According to r²SCAN, the N_O defect in amorphous InGaZnO4 (at an O site originally bonded to Zn at 1.97 Å, In at 2.06 Å, In at 2.20 Å, In at 2.21 Å) (remark: a learned potential made the glass; not checked against measurements, and a related check on crystals missed; the RPA puts such levels lower in energy; one site in one model) has a (+/-) transition level below the conduction band of 1.18 eV.